Simulation summary

DFT-r2SCAN predicts that LuYO3 [No. 194] has an incompressibility of 152 GPa.
DFT-r2SCAN predicts that Mg2Pd5Sn [No. 55] has an incompressibility of 136 GPa.
DFT-r2SCAN gives MgZn3O4 [No. 8] an incompressibility of 144 GPa.
DFT-r2SCAN predicts that Ti3SnO8 [P2] has an incompressibility of 183 GPa.
r²SCAN+rVV10 predicts that Ca2Ho3Se6 [No. 12] has an incompressibility of 56 GPa.
DFT-r2SCAN predicts that ScZr3N4 [No. 221] has an incompressibility of 254 GPa.
DFT-PBEsol predicts that Ta4W [No. 87] has an incompressibility of 225 GPa.
DFT-r2SCAN gives TbMnSi [No. 129] an incompressibility of 86 GPa.
r²SCAN+U gives SrLaFeSnO6 [No. 4] an incompressibility of 167 GPa.
DFT-r2SCAN gives LiAl(CN2)2 [No. 60] an incompressibility of 105 GPa.
DFT-r2SCAN predicts that Zr2B3 [No. 63] has an incompressibility of 208 GPa.
r²SCAN+rVV10 gives PrRhIn4 [No. 51] an incompressibility of 86 GPa.